Computed values

When LiLaNI (R3m, no. 160) is calculated with PBEsol, the Hill-averaged shear modulus GH is 16.20 GPa, the Hill-averaged Young's modulus is 43.57 GPa, the C11 is 87.75 GPa, the C12 is 46.62 GPa and the C13 is 24.82 GPa.